DFT results

| Crystal | Space group | Method | Remark | E$_{ads}$(O) − E$_{ads}$(CO) (RPBE) [eV] |
|---|---|---|---|---|
| CoZn13 | C2/m | RPBE | +1.17 eV and +1.49 eV on other faces | 0.32 |
| PtSe | P4$_{2}$/mmc | RPBE | +3.36 eV on another face | 3.64 |
| Li7Cd2 | P-3m1 | RPBE | −1.48 eV and −1.90 eV on other faces | -1.70 |